Calculated properties

| crystal | case | functional | remark | result |
|---|---|---|---|---|
| bare Ru(0001) | tris(acetylacetonato)ruthenium adsorbed on a full inhibitor layer of acetic acid (bound by AcOH → C2H3O2* + ½ H2; 7.6 per nm²), 1.57 nm² cell | optB88-vdW//r²SCAN+rVV10 | not checked against measurements | E_ads of the molecule (negative = bound) -0.87 eV |
| disordered RuO2 layer on Ru(0001), with 3.8 OH per nm² (a model of ruthenium's native oxide) | reaction C3H9OSi* + H2O → C3H10OSi + OH* at a full inhibitor layer of (dimethylamino)trimethylsilane (bound by SiMe3(NMe2) + H* → SiC3H9* + C2H7N; 2.5 per nm²), 1.57 nm² cell | r²SCAN+rVV10 | one patch of a glass that a learned potential made | dTS(H–O) of the bond formed in the reaction 1.12 Å; dTS(O–H) of the bond cleaved in the reaction 1.36 Å; shorter of the two scissile oxygen–ruthenium bond distances at the transition state 2.15 Å; oxygen–ruthenium distance in the transition state for the longer of the two such bonds broken in the reaction 2.89 Å; lower bound on the magnitude of the imaginary vibrational frequency at the transition state 449 cm^-1; ZPE(TS) − ZPE(separated reactants) 0.03 eV |
| a-HfO2 with 6.7 F/nm² | HfCl4 adsorbed, 1.19 nm² cell | transition-state theory on ωB97M-V//r²SCAN+rVV10 | not checked against measurements; includes a rearrangement of the surface; one patch of a glass that a learned potential made; the slab has a lower form | Arrhenius activation energy of molecular desorption at 250 °C 1.95 eV; base-10 logarithm of the rate constant for desorption of the intact molecule in s⁻¹ at 150 °C -5.7; base-10 logarithm of the rate constant for desorption of the intact molecule in s⁻¹ at 250 °C -1.2; base-10 logarithm of the rate constant for desorption of the intact molecule in s⁻¹ at 350 °C 1.8; base-10 logarithm of the rate constant for desorption of the intact molecule in s⁻¹ at 450 °C 3.9 |
| methylated amorphous SiO2 (a model of SiOCH), with 2.8 Si-CH3 and 1.4 OH per nm², carrying the product of Mo(CO)6 → Mo(CO)5* + CO | H2 adsorbed, 1.45 nm² cell, gas at 10 Pa | transition-state theory on ωB97M-V//r²SCAN+rVV10 | not checked against measurements; one patch of a glass that a learned potential made; the slab may have a lower form | log10(θ) at adsorption-desorption equilibrium for the intact molecule, 250 °C, reactions ignored -7.1 |
| amorphous Al2O3 with 7.2 OH per nm² | reaction O-H* + MoO2Cl2 → O-MoO2Cl* + HCl at a full inhibitor layer of (dimethylamino)dimethyl(3,3,3-trifluoropropyl)silane (bound by SiMe2(C2H4CF3)(NMe2) + H* → SiC5H10F3* + C2H7N; 1.8 per nm²), 1.11 nm² cell, gas at 10 Pa | transition-state theory on ωB97M-V//r²SCAN+rVV10 | not checked against measurements; from a constrained structure, not a true saddle; one patch of a glass that a learned potential made; the slab has a lower form; with estimated vibrations | Ea(from adsorbed state, 400 °C) in the Arrhenius rate law 0.76 eV; base-10 logarithm of the unimolecular rate constant from the adsorbed state in s⁻¹ at 400 °C 4.8; log10 of the reaction probability per impingement at T = 400 °C -9.5 |
| bare W(110) | reaction [C4H9S]* + SiH2I2 → I* + [C4H9S]SiH2I at a full inhibitor layer of butanethiol (bound by BuSH → C4H9S* + ½ H2; 6.1 per nm²), 1.48 nm² cell, gas at 10 Pa | transition-state theory on r²SCAN+rVV10 | not checked against measurements; a higher saddle may lie on the way; from a constrained structure, not a true saddle; the top is only an upper limit; the top may be a constrained point on the way into the layer; with estimated vibrations | log10 of the pre-exponential factor for the reaction from the adsorbed state in s⁻¹ at 400 °C 12.9 |
| amorphous Si3N4 with 4.3 NH2 and 4.3 NH per nm², carrying the product of N-H* + Ru(acac)3 → N-Ru(acac)2* + Hacac | H2 adsorbed, 2.33 nm² cell | transition-state theory on HSE06-D3(BJ)//r²SCAN+rVV10 | not checked against measurements; one patch of a glass that a learned potential made; the slab has a lower form | Arrhenius activation energy of molecular desorption at 250 °C 0.01 eV; base-10 logarithm of the rate constant for desorption of the intact molecule in s⁻¹ at 150 °C 12.6; base-10 logarithm of the rate constant for desorption of the intact molecule in s⁻¹ at 250 °C 12.7; base-10 logarithm of the rate constant for desorption of the intact molecule in s⁻¹ at 350 °C 12.7; base-10 logarithm of the rate constant for desorption of the intact molecule in s⁻¹ at 450 °C 12.7 |
| clean Rh(111) surface | reaction MoO2Cl2 → MoO2Cl* + Cl* at a full inhibitor layer of butanethiol (bound by BuSH → C4H9S* + ½ H2; 7.0 per nm²), 0.99 nm² cell, gas at 10 Pa | transition-state theory on r²SCAN+rVV10 | not checked against measurements; a product has no bond to the surface, and might desorb; an inhibitor lifts off the surface, over an unknown barrier; an unconfirmed saddle; includes a rearrangement of the surface; r2SCAN+rVV10's magnetism here may be an artefact; the inhibitors move aside, over an unknown barrier; with estimated vibrations | lg(k_rev/s⁻¹), T = 400 °C 4.6 |
| clean Cu(111) surface | (cyclopentadienyl)tris(dimethylamido)hafnium adsorbed on a full inhibitor layer of thiophene (bound by thiophene → C4H3S* + ½ H2; 4.7 per nm²), less one molecule per cell,, 1.48 nm² cell | rev-vdW-DF2//r²SCAN+rVV10 | not checked against measurements; the inhibitors move aside, over an unknown barrier | E_ads of the molecule (negative = bound) -0.61 eV |
| clean Ta(110) surface | inhibitor layer of butanethiol (bound by BuSH → C4H9S* + ½ H2), 1.23 nm² cell | RPBE//r²SCAN+rVV10 | r2SCAN+rVV10 missed its lab check on layers' densities and losses | mean reaction energy of the molecules added between 0 and 0.8 per nm² -2.25 eV |
| clean TiN(100) surface | reaction [C5H8N]* + Ru(EtCp)2 → EtCp* + [C5H8N]Ru(EtCp)* (Ru(EtCp)2 = bis(ethylcyclopentadienyl)ruthenium) at a full inhibitor layer of pentanenitrile (bound by BuCN → C5H8N* + ½ H2; 2.8 per nm²), less one molecule per cell,, 1.78 nm² cell, gas at 10 Pa | transition-state theory on r²SCAN+rVV10 | not checked against measurements; from a constrained structure, not a true saddle; its electronic state is in doubt; the constraint may raise the top; with estimated vibrations | log10 of the pre-exponential factor for the reaction from the adsorbed state in s⁻¹ at 250 °C 13.1; base-10 logarithm of the unimolecular rate constant from the adsorbed state in s⁻¹ at 250 °C -15.5 |
| clean Mo(110) surface | reaction MoF6 → MoF4* + F* + F* at a full inhibitor layer of acetic acid (bound by AcOH → C2H3O* + O* + ½ H2; 3.9 per nm²), less one molecule per cell,, 1.54 nm² cell | optB88-vdW//r²SCAN+rVV10 | not checked against measurements; from a constrained structure, not a true saddle; other bonds change too | ETS relative to the separated reactants -1.75 eV |
| Si(100)-(2×1) surface with one NH2 and one H per dimer and all NH2 groups aligned on one side of the row | tricarbonyl(trimethylenemethane)ruthenium adsorbed on a full inhibitor layer of butanethiol (bound by BuSH + NH2* → C4H9S* + NH3; 3.4 per nm²), 1.18 nm² cell, gas at 10 Pa | transition-state theory on rev-vdW-DF2//r²SCAN+rVV10 | not checked against measurements; with estimated vibrations | log10(θ) at adsorption-desorption equilibrium for the intact molecule, 250 °C, reactions ignored -10.5 |
| OH-terminated wz-CoO(0001), 5.7 bridge-bonded OH per nm², a model for cobalt's native oxide | reaction O-H* + HfCp(NMe2)3 → O-Hf(NMe2)3* + CpH (HfCp(NMe2)3 = (cyclopentadienyl)tris(dimethylamido)hafnium), 1.40 nm² cell | HSE06-D3(BJ)//r²SCAN+rVV10 | not checked against measurements | reaction energy from the separated reactants to the adsorbed products -1.87 eV; net reaction energy with reactants and products at infinite separation -1.40 eV; gaseous product desorption energy 0.48 eV |
| clean NiAl(110) surface | reaction MoF6 → MoF5* + F*, 0.92 nm² cell | RPBE//r²SCAN+rVV10 | r2SCAN+rVV10 missed its lab check on barriers; a higher saddle may lie on the way; a lower path may exist; other bonds change too | ETS relative to the separated reactants -1.18 eV |
| RuO2/Ru(0001) with a disordered oxide layer carrying 3.8 OH per nm² (model native Ru oxide) vs a-SiO2 (4.1 OH nm⁻²) | initial uptake of MoO2Br2 with no inhibitor, precursor at 10 Pa | transition-state theory on r²SCAN+rVV10 (no better than guessing on published processes) | this method missed its lab check on sticking probabilities; first steps on ideal surfaces, not a film's selectivity; one patch of a glass that a learned potential made; the limits are for a further step that takes 1 s or no time; the slab has a lower form; this approach missed its lab check on selectivity | lower limit of the base-10 logarithm of the rate of uptake on oxidised Ru relative to that on SiO2 at 250 °C 2.2; lower limit of the base-10 logarithm of the rate of uptake on oxidised Ru relative to that on SiO2 at 400 °C 2.8; lower limit of the base-10 logarithm of the rate of uptake on oxidised Ru relative to that on SiO2 at 550 °C 3.2; upper limit of the base-10 logarithm of the uptake rate on oxidised ruthenium relative to SiO2 at 250 °C 4.6; upper limit of the base-10 logarithm of the uptake rate on oxidised ruthenium relative to SiO2 at 400 °C 4.7; upper limit of the base-10 logarithm of the uptake rate on oxidised ruthenium relative to SiO2 at 550 °C 4.7 |
| bare Ru(0001) versus α-cristobalite SiO2(101) with 4.9 single silanols per nm² | initial uptake of tricarbonyl(trimethylenemethane)ruthenium with no inhibitor, precursor at 10 Pa | transition-state theory on rev-vdW-DF2//r²SCAN+rVV10 (no better than guessing on published processes) | this method missed its lab check on sticking probabilities; first steps on ideal surfaces, not a film's selectivity; the limits are for a further step that takes 1 s or no time; this approach missed its lab check on selectivity; uptake on Ru(0001) may be too high; uptake on hydroxylated cristobalite may be too low | lower limit of log10 of the uptake rate on Ru(0001) over that on hydroxylated cristobalite (250 °C) 11.5; lower limit of log10 of the uptake rate on Ru(0001) over that on hydroxylated cristobalite (350 °C) 10.4; upper limit of log10 of the uptake rate on Ru(0001) over that on hydroxylated cristobalite (250 °C) 14.1; upper limit of log10 of the uptake rate on Ru(0001) over that on hydroxylated cristobalite (350 °C) 14.3 |
| hydrogen-terminated 4H-SiC(0001) surface with one H bonded to each topmost Si | reaction Ru(dmbd)(CO)3 → Ru(dmbd)(CO)2* + CO (Ru(dmbd)(CO)3 = tricarbonyl(2,3-dimethylbutadiene)ruthenium), 0.98 nm² cell | r²SCAN+rVV10 | this method missed its lab check on barriers; on the hexagonally stacked one of this polytype's two terraces | transition-state energy relative to the adsorbed state 1.76 eV; ETS relative to the separated reactants 1.31 eV |
| amorphous Si2N2O with 1.7 NH2, 3.4 OH and 3.4 NH per nm² | tetrakis(dimethylamido)hafnium adsorbed on a full inhibitor layer of (dimethylamino)trimethylsilane (bound by SiMe3(NMe2) + H* → SiC3H9* + C2H7N; 2.5 per nm²), 1.18 nm² cell, gas at 10 Pa | transition-state theory on r²SCAN+rVV10 | not checked against measurements; one patch of a glass that a learned potential made; the slab has a lower form; with estimated vibrations | log10(θ) at adsorption-desorption equilibrium for the intact molecule, 250 °C, reactions ignored -9.5 |
| amorphous Ta2O5 with 4.7 OH/nm² after Mo(cht)(CO)3 → Mo(cht)(CO)2* + CO | reaction Mo(cht)(CO)2* + H2 → MoH(CO)2(cht·H)* (with further changes of bonds), 1.27 nm² cell, gas at 10 Pa | transition-state theory on optB88-vdW//r²SCAN+rVV10 | not checked against measurements; a higher saddle may lie on the way; one patch of a glass that a learned potential made; other bonds change too; the slab has a lower form | base-10 logarithm of the unimolecular rate constant from the adsorbed state in s⁻¹ at 250 °C -4.9 |
| bare c-TaN(100) (distorted) | reaction aniline → C6H6N* + H* (by C-H scission, on the surface's metal atoms), 1.54 nm² cell | r²SCAN+rVV10 | not checked against measurements; a structure isn't fully relaxed; the ideal slab's distortion is peculiar to this cell | reaction energy before product desorption, relative to the separated reactants, with the surface annealed -2.50 eV |
| amorphous WO3 with an OH density of 4.1 nm⁻², as a model of native W oxide | reaction O-H* + Hf(NMe2)4 → O-Hf(NMe2)3* + HNMe2 (Hf(NMe2)4 = tetrakis(dimethylamido)hafnium) at a full inhibitor layer of 3-hexyne (bound by hexyne + H* → C6H11*; 2.7 per nm²), less one molecule per cell,, 1.46 nm² cell, gas at 10 Pa | transition-state theory on r²SCAN+rVV10 | not checked against measurements; one patch of a glass that a learned potential made; other bonds change too; with estimated vibrations | −kB d ln k_des/d(1/T) of the gaseous product at 250 °C 0.62 eV; log10 A (s⁻¹) for desorption of the gaseous product at 250 °C 17.2; common logarithm of k_des in s⁻¹ for the volatile product at 250 °C 11.1 |
| clean Pt(111) surface | reaction [C4H9S]* + MoCl5 → Cl* + [C4H9S]MoCl4 at a full inhibitor layer of butanethiol (bound by BuSH → C4H9S* + ½ H2; 5.4 per nm²), 1.67 nm² cell | r²SCAN+rVV10 | - | Bader partial charge on the reacting Pt atom in the transition-state structure 0.11 e; Bader partial charge on the reacting S atom in the transition-state structure -0.34 e; Bader partial charge on the reacting Mo atom in the transition-state structure 1.77 e; Bader partial charge on the reacting Cl atom in the transition-state structure -0.49 e |
| amorphous TiO2 with 4.1 OH per nm² after the reaction O-H* + MoO2(acac)2 → O-MoO2(acac)* + Hacac | reaction MoO2(acac)* + H2 → (MoO2(acac)·H2)* (with its H-H bond parted), 1.46 nm² cell, gas at 10 Pa | transition-state theory on r²SCAN+rVV10 | not checked against measurements; one patch of a glass that a learned potential made; the precursor's own reaction is doubtful; with estimated vibrations | log10 of the pre-exponential factor for the reaction from the adsorbed state in s⁻¹ at 250 °C 11.8; base-10 logarithm of the unimolecular rate constant from the adsorbed state in s⁻¹ at 250 °C -7.3 |